SCAN run on CsKCa2As2 (space group P4mm) (remark: doubtful: it includes the strain energy of another functional's geometry) finished: energy of formation = -0.99 eV per atom
DFT-LDA run on GaSbNP (space group P3m1) finished: energy of formation = 0.07 eV per atom
HSE06 hybrid DFT run on HfTiSi (space group Ima2) (remark: doubtful: it includes the strain energy of another functional's geometry) finished: energy of formation = -0.74 eV per atom
PBEsol+D3(BJ) run on MgAg2GeS4 (space group I-4) finished: energy of formation = -0.59 eV per atom
r2SCAN+D3(BJ)-ATM run on RbB2NbO6 (space group R-3) finished: energy of formation = -2.70 eV per atom
r2SCAN+rVV10 run on O1-NiO2 (space group P-3m1) finished: energy of formation = -0.93 eV per atom
DFT (PBEsol) run on NaLiAgP (space group F-43m) finished: energy of formation = -0.29 eV per atom
r2SCAN+rVV10 run on MgSiP2 (space group Cm) finished: energy of formation = -0.45 eV per atom
RPA@r2SCAN run on fluorite-type SrCl2 (space group Fm-3m) (remark: doubtful: it includes the strain energy of another functional's geometry) finished: energy of formation = -2.86 eV per atom [experimental value: formation enthalpy -828.9 kJ/mol (cubic, 298 K)]
r2SCAN+SOC run on CdPtSn (space group F-43m) finished: energy of formation = -0.42 eV per atom
PET-OMAD-S (machine-learned potential) run on TiW2CN2 (space group Amm2) finished: energy of formation = -0.61 eV per atom
rSCAN run on TiCoAl2 (space group P4/mmm) (remark: doubtful: it includes the strain energy of another functional's geometry) finished: energy of formation = -0.38 eV per atom